Calculated properties

scission of the Si-N bond of SiF3-N(SiH3)2 (a Si3N4 model cluster) by HF2⁻ in aqueous solution, no added explicit water, 1 mol L⁻¹ etchant, associative reaction path
functional: ωB97M-V/SMD//B3LYP-D4
remark: this method missed its lab check; no saddle was found, so a constrained structure stands in for it; with so few waters the separated reactants lie too high, so the etchant seems too reactive
electronic energy of the first transition state relative to the separated reactants (Si-F forms): -15.8 kJ/mol